crystal; symmetry; functional; cell volume per atom [Å3/atom]
Na3Np3SnS8; R-3m; r2SCAN; 24.9